Formula & Symmetry & Method & Result \\
\hline
ErMoN2 & Pnma, #62 & r²SCAN & mass density 10.33 g/cm³; E_hull (compound itself excluded from the hull) -68 meV atom⁻¹; total DOS at the Fermi energy 0.07 per eV per atom \\
Ca6Mg2O & Fm-3m & r2SCAN+rVV10 & E_f -0.70 eV per atom \\
PrAgAsP & P21/m & r2SCAN+rVV10 & modulus of rigidity 46 GPa; Young modulus 115 GPa \\
Cu2C3Se3 & P-1, #2 & r²SCAN & E_f 0.17 eV per atom \\
GeSe15O32 & Cm, #8 & DD-r2SCANH with spin-orbit coupling & calculated electronic band gap 5.33 eV \\
SrAg4Al6 & P-6m2, #187 & r²SCAN & volume per atom 18.8 A^3/atom \\
Sr3Ni2Al9 & Immm, #71 & r2SCAN+rVV10 & magnetic moment 0.00 μB/atom \\
Nb5Se8 & C2/m, #12 & r2SCAN+rVV10 & mass density 6.73 g/cm³; E_hull (compound itself excluded from the hull) 36 meV atom⁻¹; E_coh per atom 5.28 eV per atom; total DOS at the Fermi energy 0.28 per eV per atom \\